Calculations on the aqueous half-reaction [MoOCl(OH)3(H2O)]⁻ + H⁺ + e⁻ ⇌ [MoCl(OH)4(H2O)]⁻ with PBE0-D3(BJ)/SMD//B3LYP-D4 with no outer waters (remark: the same calculation in ωB97M-V/SMD missed its lab check; the method's mean absolute error on like measurements is 0.38 V) yield a standard redox potential (vs. SHE) of -0.39 V.